Simulation summary

formula & symmetry & method & result \\
\hline
m-ZrO$_2$ & - & r2SCAN & electrons per atom (filled shells, Zr 4d) 1.7; band centre from the valence band top (filled shells, Zr 4d) -3.26 eV; electrons per atom (filled shells, O 2p) 4.9; band centre from the valence band top (filled shells, O 2p) -2.27 eV \\
HoMgIn & P$\bar{6}$2m & r2SCAN & field gradient Vzz (Mg) 0.24 ×10²¹ V/m²; field gradient's asymmetry (Mg) 0.37; quadrupole coupling size (Mg) 1.16 MHz; highest NQR line (Mg) 0.340 MHz \\